{"formula": "TiTa2NbC4", "sg": "Cmmm", "case": "+1.6% biaxial strain in the (001) plane", "xc": "PBE", "computed band gap [eV]": 0.00}
{"formula": "Pb2ZrSnO6", "sg": "P4/mmm, no. 123", "xc": "r2SCANh", "computed band gap [eV]": 3.58}
{"formula": "GeSi11", "sg": "P-4m2", "case": "+1.2% biaxial strain in the (001) plane", "xc": "HSEsol", "computed band gap [eV]": 0.87}
{"formula": "MgO", "sg": "Fm-3m", "xc": "rev-vdW-DF2", "computed band gap [eV]": 4.76, "measured": "band gap = 7.7 eV (direct, optical)"}